In2GeSiO7 in Cm, +1% uniaxial strain along [010] by SevenNet-l3i5 (machine-learned potential) → volume per atom 12.9 Å³/atom
Ga2NI in P-6m2 by vdW-DF → volume per atom 24.8 Å³/atom